RPBE gives an N dangling bond (backed by three Ga) near the interface of SiO₂ on the polar faces of GaN (1.0 Å into the GaN from interface 2, the N face, (000-1), of GaN against SiO2, total charge 0, reaction: N• + H2 → N-H + H) (remark: one path at one site in one model; the reactants have a lower arrangement; not checked against measurements) a forward activation energy of 0.28 eV.

LC-ωPBE predicts that a Si₂Ge≡Si• centre near the HfO₂/SiO₂/Si₀.₇₅Ge₀.₂₅(001) interface, Si₀.₇₅Ge₀.₂₅ pseudomorphically strained to Si (0.4 Å into the Si0.75Ge0.25 from interface 1, the upper (001) face of Si0.75Ge0.25 against SiO2, total charge 0, reaction: Si• + H2O → Si-OH + H) (remark: one path at one site in one model; the released atom ends up bonded, not free; the start differs between HSE06 and r2SCAN; not checked against measurements) has a forward activation energy of 1.14 eV.

RPBE predicts that a C dangling bond with three Si back bonds near the interface of SiO₂ on 4H-SiC{0001} polar faces (0.8 Å into the 4H-SiC from interface 2, the C face, (000-1), of 4H-SiC against SiO2, total charge 0, reaction: C• + NH3 → C-NH2 + H) (remark: one path at one site in one model; not checked against measurements) has a forward activation energy of 3.30 eV, a reverse energy barrier of 0.90 eV and a reaction energy, ΔE of 2.40 eV.

HSE06 predicts that intact Si–O bond near the amorphous SiO₂/amorphous InGaZnO₄ interface (0.4 Å into the amorphous InGaZnO4 from interface 1, total charge 0, reaction: Si-O + H2S → Si-SH + H-O) (remark: one path at one site in one model; not checked against measurements) has a forward activation energy of 3.56 eV, a reverse energy barrier of 2.18 eV and a reaction energy, ΔE of 1.39 eV.

HSE06 predicts that a trivalent silicon center bonded to two Si and one O near the interface of (001) silicon with a SiO₂ interlayer capped by HfO₂ (model 2) (0.5 Å into the Si from interface 1, the upper (001) face of Si against SiO2, total charge 0, reaction: Si• + H2 → Si-H + H) (remark: one path at one site in one model; the released atom ends up bonded, not free; this method missed its lab check) has a forward activation energy of 0.87 eV, a reverse energy barrier of 1.88 eV and a reaction energy, ΔE of -1.01 eV.

HSE06 predicts that oxygen vacancy (V_O) close to the interface between amorphous Al₂O₃ and amorphous InGaZn₄O₇ (5.2 Å into the amorphous Al2O3 from interface 1, total charge +2, reaction: H in the O vacancy + H on a nearby anion → the vacancy + H2) (remark: one path at one site in one model; an end point may not be fully relaxed; may include a change elsewhere in the stack; more than one step, with one saddle converged; the reactants have a lower arrangement; not checked against measurements) has a forward activation energy of 0.04 eV.

HSE06 gives an N vacancy near the interface of Si₃N₄ deposited on the polar faces of GaN (1.2 Å into the amorphous Si3N4 from interface 1, the Ga face, (0001), of GaN against Si3N4, total charge +1, reaction: the N vacancy + H2 → 2 H on its cations) (remark: one path at one site in one model; not checked against measurements) a forward activation energy of 0.50 eV, a reverse energy barrier of 2.36 eV and a reaction energy, ΔE of -1.86 eV.

RPBE predicts that a near-interface N dangling bond with two Si back bonds for Si₃N₄ on polar-oriented Al₀.₂₅Ga₀.₇₅N (2.7 Å into the amorphous Si3N4 from interface 1, the metal face, (0001), of Al0.25Ga0.75N against Si3N4, total charge 0, reaction: N-H → bare N + H on a nearby anion) (remark: one path at one site in one model; not checked against measurements) has a forward activation energy of 0.89 eV, a reverse energy barrier of 0.17 eV and a reaction energy, ΔE of 0.72 eV.

r2SCAN gives a Si dangling bond (backed by three Si, a centre of the Pb family) near the interface of SiO2 on Si0.75Ge0.25(110) strained to Si (0.7 Å into the Si0.75Ge0.25 from interface 2, total charge 0, reaction: Si-H → bare Si + H in a nearby bond) (remark: one path at one site in one model; the same calculation in HSE06 missed its lab check) a forward activation energy of 2.64 eV, a reverse energy barrier of 0.67 eV and a reaction energy, ΔE of 1.97 eV.

HISS predicts that a Si dangling bond (backed by two O and one Si) near the interface of SiO2 on Si(110) (1.4 Å into the amorphous SiO2 from interface 1, total charge 0, reaction: Si-H + H′2 → Si-H′ + HH′) (remark: one path at one site in one model; the same calculation in HSE06 missed its lab check) has a forward activation energy of 2.19 eV, a reverse energy barrier of 2.58 eV and a reaction energy, ΔE of -0.39 eV.

r2SCAN+rVV10 gives oxygen vacancy (V_O) close to the interface between amorphous HfO₂ and amorphous In₃GaZn₂O₈ (2.8 Å into the amorphous In3GaZn2O8 from interface 2, total charge 0, reaction: the O vacancy + H2 → 2 H on its cations) (remark: one path at one site in one model; not checked against measurements) a forward activation energy of 0.65 eV, a reverse energy barrier of 1.16 eV and a reaction energy, ΔE of -0.51 eV.

HISS predicts that near-interface regular oxygen atom, a-Al₂O₃ on a-InGaZnO₄ (2.5 Å into the amorphous InGaZnO4 from interface 2, total charge +1, reaction: O-H → H on another O, sought towards the channel's middle) (remark: one path at one site in one model; not checked against measurements) has a forward activation energy of 0.21 eV, a reverse energy barrier of 0.70 eV and a reaction energy, ΔE of -0.49 eV.

RPBE predicts that Si dangling bond back-bonded to two N and one O near the Si₄O₅N₂/Si(001) interface (1.9 Å into the amorphous Si4O5N2 from interface 1, total charge 0, reaction: Si-H + HF → Si-F + H2) (remark: one path at one site in one model; not checked against measurements) has a forward activation energy of 1.70 eV, a reverse energy barrier of 2.57 eV and a reaction energy, ΔE of -0.87 eV.

r2SCAN predicts that an O vacancy near the interface of amorphous Al2O3 on amorphous InGa3Zn2O8 (5.2 Å into the amorphous Al2O3 from interface 1, total charge +1, reaction: H in the O vacancy → the vacancy + H on a nearby anion) (remark: one path at one site in one model; not checked against measurements) has a forward activation energy of 2.49 eV, a reverse energy barrier of 0.05 eV and a reaction energy, ΔE of 2.45 eV.

HSE06 gives a Si₂Ge-back-bonded Ge dangling bond near the interface of SiO₂ with strain-free Si₀.₅Ge₀.₅(001) (1.4 Å into the Si0.5Ge0.5 from interface 1, total charge 0, reaction: Ge• + H2 → Ge-H + H) (remark: one path at one site in one model; the released atom ends up bonded, not free; an end point may not be fully relaxed; this method missed its lab check) a forward activation energy of 1.36 eV, a reverse energy barrier of 0.95 eV and a reaction energy, ΔE of 0.42 eV.

HSE06 predicts that near-interface regular oxygen atom, a-Al₂O₃ on a-In₃GaZn₂O₈ (1.4 Å into the amorphous In3GaZn2O8 from interface 2, total charge +1, reaction: O-H → H on another O, sought towards the channel's middle) (remark: one path at one site in one model; an end point may not be fully relaxed; may include a change elsewhere in the stack; not checked against measurements) has a forward activation energy of 0.11 eV, a reverse energy barrier of 0.76 eV and a reaction energy, ΔE of -0.65 eV.

HISS gives a regular Si-O bond near the interface of amorphous HfO2 on amorphous SiO2 (1.3 Å into the amorphous SiO2 from interface 1, total charge 0, reaction: Si-O + HF → Si-F + H-O) (remark: one path at one site in one model; an end point may not be fully relaxed; more than one step, with one saddle converged; the path dips below its start; not checked against measurements) a forward activation energy of 1.34 eV.

HSE06 gives a Si DB backed by three Si atoms near the Si(001)/Al₂O₃ interface (0.9 Å into the Si from interface 1, the upper (001) face of Si against Al2O3, total charge 0, reaction: Si-H → H in one of that atom's back bonds) (remark: one path at one site in one model; this method missed its lab check) a forward activation energy of 1.78 eV, a reverse energy barrier of 0.83 eV and a reaction energy, ΔE of 0.95 eV.

RPBE gives a Si dangling bond (backed by three Si) near the interface of HfO2 on Si(001) (0.6 Å into the Si from interface 1, the upper (001) face of Si against HfO2, total charge 0, reaction: Si-H → H in one of that atom's back bonds) (remark: one path at one site in one model; the same calculation in HSE06 missed its lab check) a forward activation energy of 1.35 eV, a reverse energy barrier of 0.06 eV and a reaction energy, ΔE of 1.29 eV.

HISS gives a regular Al-O bond near the interface of amorphous HfO2 on amorphous Al2O3 (1.3 Å into the amorphous Al2O3 from interface 1, total charge 0, reaction: Al-O + H2 → Al-H + H-O) (remark: one path at one site in one model; the bonds that change differ from those named; not checked against measurements) a forward activation energy of 1.37 eV, a reverse energy barrier of 0.60 eV and a reaction energy, ΔE of 0.76 eV.

LC-ωPBE gives a Si DB backed by three Si atoms near the Si(001)/Si₂N₂O interface (1.0 Å into the Si from interface 2, total charge 0, reaction: Si• + H2 → Si-H + H) (remark: one path at one site in one model; the released atom ends up bonded, not free; an end point may not be fully relaxed; the same calculation in HSE06 missed its lab check) a forward activation energy of 0.82 eV.

r2SCAN gives an As dangling bond (backed by two Ga and one Al) near the interface of Al2O3 on As-terminated GaAs(001) (1.0 Å into the GaAs from interface 2, the lower As-terminated (001) face of GaAs against Al2O3, total charge 0, reaction: As-H → bare As + H in a nearby bond) (remark: one path at one site in one model; the bonds that change differ from those named; not checked against measurements) a forward activation energy of 1.59 eV.

HSE06 predicts that O-vacancy defect near the interface between Al₂O₃ and GaN(0001) (1.1 Å into the amorphous Al2O3 from interface 2, the N face, (000-1), of GaN against Al2O3, total charge +1, reaction: H in the O vacancy → the vacancy + H on a nearby anion) (remark: one path at one site in one model; not checked against measurements) has a forward activation energy of 2.16 eV, a reverse energy barrier of 0.85 eV and a reaction energy, ΔE of 1.31 eV.

HISS predicts that oxygen vacancy (V_O) close to the interface between amorphous HfO₂ and amorphous InGa₃Zn₂O₈ (5.8 Å into the amorphous HfO2 from interface 1, total charge +2, reaction: H in the O vacancy + H on a nearby anion → the vacancy + H2) (remark: one path at one site in one model; not checked against measurements) has a forward activation energy of 0.86 eV, a reverse energy barrier of 0.42 eV and a reaction energy, ΔE of 0.43 eV.